Q: What does HSE12 give for TiIrSi [Pnma]?
A: The calculated band gap E_g is 0.00 eV.